Simulation summary

[r2SCAN+rVV10] bcc Na(110)/tetragonal Ni₃P(100) stack, lattice match 3: ideal work of separation (W_sep) = 1.57 J m-2, d_min (film–substrate) = 2.76 Å, Φ(Na) − Φ(Ni₃P) = -1.88 eV
[r2SCAN+rVV10 with HSE06 band edges] trigonal SrMg₂As₂(0001)/hexagonal MoSe₂(0001) interface: valence band step from MoSe₂ to SrMg₂As₂ = 0.977 eV, conduction band step from MoSe₂ to SrMg₂As₂ = 1.43 eV
[r2SCAN+rVV10] tetragonal LaOF(100)/tetragonal CuGaSe₂(101) stack, lattice match 2: ideal work of separation (W_sep) = 0.711 J m-2, d_min (film–substrate) = 1.82 Å, interfacial dipole energy = -1.93 eV
[evGW0 from r2SCAN] TaNbO₂N₂ [P2₁]: minimum direct band gap (evGW0) = 2.97 eV
[r2SCAN+rVV10 with HSE06 band edges] chalcopyrite AgGaTe₂(110)/rhombohedral Ba₂BiSbO₆(112̄0) interface: valence band step from Ba₂BiSbO₆ to AgGaTe₂ = 1.71 eV, conduction band step from Ba₂BiSbO₆ to AgGaTe₂ = 0.0666 eV
[r2SCAN+rVV10] cubic LaPb₃(100)/cubic LaTe(100) stack: ideal work of separation (W_sep) = 1.06 J m-2, d_min (film–substrate) = 3.27 Å, Φ(LaPb₃) − Φ(LaTe) = 1.38 eV
[r2SCAN] Zr₄Ag [I4/mmm]: theoretical bandgap = 0.00 eV
[r2SCAN] Ta2Ni9Be [P4/mmm]: r2SCAN-calculated adhesion work W_adh at the interface with MgO(001) = 0.89 J m-2, W_ad/W_coh on MgO(001) (r2SCAN) = 0.16